1. Mo4Se5Te3 (P3m1): PBE+D3(BJ) (remark: doubtful) electron effective mass 0.75 m_0
2. Ni2GeO4 (Fd-3m), +1.5% biaxial strain in the (001) plane, other dimensions held: GGA-PBEsol (remark: doubtful) electron effective mass 0.76 m_0
3. monoclinic GaInS$_{3}$ (C2/m): r²SCAN+D4 electron effective mass 0.12 m_0
4. cubic perovskite SnCaO$_{3}$ (Pm$\bar{3}$m): WC electron effective mass 0.18 m_0
5. orthorhombic PHF$_{2}$ (P2$_{1}$2$_{1}$2$_{1}$), biaxially strained by -2.25% in the (001) plane, cell otherwise fixed: r²SCAN+D3(BJ) (remark: doubtful) electron effective mass 0.70 m_0
6. Pb2TiSnO6 (P4/mmm): GGA-PBE (remark: doubtful) electron effective mass 0.76 m_0
7. orthorhombic B$_{3}$Sb$_{2}$As (Imm2), -0.75% equibiaxial strain in (001): LDA electron effective mass 0.29 m_0
8. cubic Ge$_{2}$ZrTiO$_{6}$ (Fm$\bar{3}$m): GGA-PBE electron effective mass 0.28 m_0
9. hexagonal diamond (C), external pressure of 8 GPa: GFN1-xTB (tight binding) electron effective mass 0.50 m_0 [experimental value: C (diamond, Fd-3m) at ambient pressure: electron mass = 0.386 m_e (single crystal, conductivity, time-resolved cyclotron resonance)]
10. HgZnS2 (Cm): GGA-PBEsol electron effective mass 0.07 m_0
11. Rb2SnPbI6 (P4/mmm): GGA-PBE electron effective mass 0.11 m_0
12. monoclinic SnSi$_{3}$O$_{8}$ (C2), external pressure of 10 GPa: GGA-PBEsol electron effective mass 0.54 m_0